Computed values

With LAK with a full core hole on r2SCAN geometries, we obtain for an O atom (neighbours Ga at 1.94 Å (which has 5 O), In at 2.08 Å (5 O), In at 2.20 Å (6 O), In at 2.24 Å (6 O)) in a-InGaZnO4 cooled at a rate of 3 × 10¹² K/s (quenched, defect-free, sample ID 4, 1 eV broadening applied, energy calibrant: measured ZnO peak) (remark: not checked against measurements; a learned potential made the glass) an O K-edge XANES peak height (absolute cross section, peak 1 of 2) of 1.05 Mb and a σ_peak (O K-edge, 2nd of 2 peaks) of 0.84 Mb.
With LAK with a full core hole on r2SCAN geometries, we obtain for the mean spectrum of 8 random O atoms in amorphous In2O3 (defect-free, quenched sample 2, 1 eV broadening, energy scale calibrated to ZnO's measured peak) (remark: not checked against measurements; a learned potential made the glass) an O K-edge XANES peak height (absolute cross section, peak 1 of 2) of 0.88 Mb and a σ_peak (O K-edge, 2nd of 2 peaks) of 0.75 Mb.